SnZn3Hf4O12 (tin zinc hafnium oxide) [No. 204] was studied in LDA, where its theoretical E_gap equals 3.62 eV.